First-principles data

formula	symmetry	experiment	method	result
lithium calcium germanate	I-42m	-	DFT-PBEsol	density 3.68 g/cm³
LaRh2Si2	I4/mmm	-	r2SCAN+rVV10	density 7.63 g/cm³; cohesive energy 6.23 eV/atom; states at Fermi level 0.513 per eV per atom
Hf2SnB2	P6_3/mmc	-	DFT (r2SCAN)	density 11.34 g/cm³; energy above competing phases 9 meV/atom; cohesive energy 6.47 eV/atom; states at Fermi level 0.19 per eV per atom
thallium antimony sulfide	P2_1/m	TlSbS2 (weissbergite, P-1): density 5.79 g/cm³	DFT-PBE	density 5.87 g/cm³; energy above competing phases 12 meV/atom; cohesive energy 3.04 eV/atom
mercury(II) orthoborate	R-3c	-	DFT (r2SCAN)	density 7.77 g/cm³; energy above competing phases -21 meV/atom; cohesive energy 4.22 eV/atom
K3NaPb4O6	R3	-	DFT (r2SCAN)	density 6.16 g/cm³; energy above competing phases 16 meV/atom; cohesive energy 3.68 eV/atom
LiSrBi2	P4/nmm	-	DFT (r2SCAN)	density 7.01 g/cm³; energy above competing phases 95 meV/atom; states at Fermi level 0.58 per eV per atom
Cs2Zr3Se6	Cm	-	r2SCAN+rVV10	density 5.12 g/cm³; energy above competing phases 20 meV/atom; cohesive energy 4.87 eV/atom; states at Fermi level 0.41 per eV per atom
K2Na(BF4)3	P213	-	r2SCAN+rVV10	density 2.18 g/cm³; energy above competing phases 47 meV/atom; cohesive energy 5.02 eV/atom
ZrNbInC	P-6m2	-	DFT (r2SCAN)	density 7.63 g/cm³; energy above competing phases 20 meV/atom; cohesive energy 6.21 eV/atom; states at Fermi level 0.35 per eV per atom
BaPdSi3	I4mm	-	DFT (r2SCAN)	density 5.46 g/cm³; energy above competing phases 28 meV/atom; cohesive energy 4.53 eV/atom; states at Fermi level 0.35 per eV per atom
SrSn2	Cmcm	-	r2SCAN+rVV10	density 5.56 g/cm³; energy above competing phases 158 meV/atom; cohesive energy 3.43 eV/atom; states at Fermi level 0.54 per eV per atom
Rb3HfSbS2	Cm	-	DFT-PBE	density 4.05 g/cm³; energy above competing phases 45 meV/atom; cohesive energy 3.45 eV/atom
In2TeSe2	Cc	-	r2SCAN+rVV10	density 5.43 g/cm³; energy above competing phases 14 meV/atom; cohesive energy 3.21 eV/atom
PdBe2	I4/mmm	-	DFT (r2SCAN)	density 6.66 g/cm³; energy above competing phases 94 meV/atom; states at Fermi level 0.31 per eV per atom
silver(I,III) oxide	P4/mbm	AgO (P21/c): density 7.5 g/cm³ (298 K)	DFT (r2SCAN)	density 7.50 g/cm³; energy above competing phases 24 meV/atom; cohesive energy 2.99 eV/atom; states at Fermi level 0.38 per eV per atom